According to r2SCAN+SOC, the neutral point defect Rh$_\text{Ga}$ in Sc$_{2}$Rh$_{4}$ZnGa (#123) (32-atom cell, from the pure elements) has an energy of formation of 3.01 eV.
According to optB88-vdW, the neutral point defect v$_\text{F}$ (next to 1 Al and 1 Mg) in Na$_{2}$MgAlF$_{7}$ weberite (44-atom cell, from the pure elements) (remark: doubtful: it includes the strain energy of another functional's geometry) has an energy of formation of 7.09 eV.
According to DFT (PBEsol), a neutral Ge-on-Au antisite in CaAuAl4Ge2 (R-3m) (32-atom cell, from the pure elements) has an energy of formation of 1.86 eV.
At the r2SCAN+D3(BJ) level, the neutral point defect v$_\text{Hf}$ (site 4 of 4) in Hf$_{4}$SnS$_{7}$Se$_{3}$ (#156) (45-atom cell, from the pure elements) shows an energy of formation of 8.41 eV.
At the r2SCAN meta-GGA level, the neutral point defect v$_\text{Ge}$ (site 1 of 3) in La$_{2}$Pd$_{3}$Ge$_{5}$ (#15) (40-atom cell, from the pure elements) shows an energy of formation of 1.04 eV.
At the HSE06 hybrid DFT level, the neutral point defect v$_\text{Hf}$ (12-fold site) in Hf$_{5}$Zr$_{3}$N$_{2}$ (#15) (40-atom cell, from the pure elements) (remark: doubtful: it includes the strain energy of another functional's geometry) shows an energy of formation of 2.53 eV.
According to PET-OMAD-S (machine-learned potential), the neutral point defect v$_\text{Ag}$ (4-fold site) in Sr$_{2}$Ag$_{3}$Zn$_{4}$Sn (#115) (30-atom cell, from the pure elements) has an energy of formation of 0.70 eV.
At the PET-OMat-S (machine-learned potential) level, the neutral point defect v$_\text{Ge}$ (site 2 of 2) in Zr$_{2}$Ge (#157) (27-atom cell, Ge-rich) shows an energy of formation of 3.42 eV.
According to r2SCAN+SOC, the neutral point defect Al$_\text{W}$ (next to 12 Al) in TiW$_{2}$Al$_{5}$ (#123) (32-atom cell, from the pure elements) has an energy of formation of 0.35 eV.
At the HSE06 hybrid DFT level, the neutral point defect v$_\text{Ca}$ in Ca$_{4}$RhPd$_{3}$ (#123) (32-atom cell, from the pure elements) (remark: doubtful: it includes the strain energy of another functional's geometry) shows an energy of formation of 2.78 eV.
At the HSE06 hybrid DFT level, the neutral point defect Ta$_\text{Zr}$ in ZrTa$_{2}$N$_{4}$ (#63) (42-atom cell, from the pure elements) (remark: doubtful: it includes the strain energy of another functional's geometry) shows an energy of formation of 1.67 eV.
At the PET-OMat-S (machine-learned potential) level, the neutral point defect v$_\text{Ti}$ (site 1 of 2) in Ti$_{4}$Zr$_{2}$C$_{5}$ (#166) (33-atom cell, from the pure elements) shows an energy of formation of 4.04 eV.